DFT results

Cd$_{2}$ZnN$_{2}$ (I4/mmm, #139) / MACE-MPA-0 (machine-learned potential) / stiffness matrix element C44 12.74 GPa
Tl$_{2}$Ga$_{2}$Se$_{3}$Te (P3m1, #156) / PET-OMAD-S+D3(BJ) (machine-learned potential) / stiffness matrix element C44 12.85 GPa